Crystal  Case  Theory  Remark  Result
free-standing (011) slab of monoclinic (P21/c) ZrO₂ with 8 cation layers  with 3 HF taken up on each face per 38 Å² cell  r2SCAN+rVV10  not checked against measurements  mean bond length in cation plane 1 from each surface, averaged over both sides 2.112 Å; mean bond length in cation plane 2 from each surface, averaged over both sides 2.127 Å; mean bond length in cation plane 3 from each surface, averaged over both sides 2.139 Å; mean bond length in cation plane 4 from each surface, averaged over both sides 2.136 Å
a free-standing (111) film of 2 cation layers cut from polar orthorhombic (Pca21) Hf0.5Zr0.5O2  polar axis c, Hf and Zr in alternate planes, with 4 H2O taken up on each face per 45 Å² cell  r2SCAN+rVV10  not checked against measurements  layer-averaged bond length for cation layer 1 (layer 1 at the positive polar face) 2.123 Å; layer-averaged bond length for cation layer 2 (layer 1 at the positive polar face) 2.132 Å
free-standing (110) slab of monoclinic (P21/c) HfO₂ with 8 cation layers  at +1.5% biaxial strain, bare  r2SCAN+rVV10  not checked against measurements  mean bond length in cation plane 1 from each surface, averaged over both sides 2.072 Å; mean bond length in cation plane 2 from each surface, averaged over both sides 2.129 Å; mean bond length in cation plane 3 from each surface, averaged over both sides 2.124 Å; mean bond length in cation plane 4 from each surface, averaged over both sides 2.132 Å